1. single O₂ molecule in an interstitial position in amorphous 1:1 In-Ga oxide, site: beside a void, form at q = 0: triplet O₂, metal bonds: none on either O: HSE06 (relaxed in HSE06) (remark: a learned potential made the glass; not checked against measurements, and a related check on crystals missed; one site in one model) transition level below conduction band (0/-1) 0.58 eV
2. O₃* → O₂* + O* on Rh(111) already carrying 4.0 × 10¹⁴ Cl adatoms/cm², surface cell area 1.01 nm²: harmonic transition-state theory on r2SCAN+rVV10//rev-vdW-DF2 (remark: the same calculation in rev-vdW-DF2 missed its lab check on clean surfaces' barriers; an adsorbed state may be short-lived; it may split as it lands; a stray imaginary mode, so a lower structure may lie near; no saddle was found on the path; the slab's lower magnetic state isn't used) log10 of the forward rate constant in s⁻¹ (200 °C) 12.6, log10 of the forward rate constant in s⁻¹ (300 °C) 12.9, log10 of the forward rate constant in s⁻¹ (400 °C) 13.0
3. CoCp(CO)2 adsorbed on hydroxylated bixbyite Y2O3(111), with 3.1 bridging OH per nm², adsorbed without dissociation, 0.52/nm²: r2SCAN+rVV10 (remark: a bond of the surface opens) largest change in C-C bond length on adsorption -0.023 Å
4. the first intermediate in the aqueous cleavage of the Si-O bond of Si(OH)2F-OSi(OH)3 (a cluster model of SiO2) by HF with H3O⁺, 3 further explicit waters, etchant at 1 mol/L, its parts already together, associative path; at this point: adduct: ωB97M-V/SMD//B3LYP-D4 Si-O Wiberg bond order (bond to the leaving group) 0.64, intrinsic atomic orbital charge on the central Si 1.97 e, intrinsic atomic orbital charge on the leaving O -1.02 e